Simulation summary

formula	space group	case	theory	remark	common logarithm of the equilibrium H-to-host atom ratio in solid solution at 100 °C	common logarithm of the equilibrium H-to-host atom ratio in solid solution at 400 °C	common logarithm of the equilibrium H-to-host atom ratio in solid solution at 800 °C
NbAl3	I4/mmm	H_i, under 1 bar of H2, if no compound forms	r2SCAN+rVV10 on rescaled r2SCAN geometries	not checked against measurements	-9.7	-7.0	-5.7